Simulation summary

r2SCAN+rVV10 gives aniline adsorbed on Ru(0001), with a quarter layer of O in hcp hollows (2×2) (associative (non-dissociative) adsorption at 0.99 nm⁻²) a shortest bond from adsorbate N to surface Ru of 2.23 Å, a shortest N-H···O hydrogen bond length, from adsorbate H to acceptor O of 2.29 Å, a largest C-N bond length change upon adsorption of 0.041 Å and a largest N-H bond length change upon adsorption of 0.012 Å.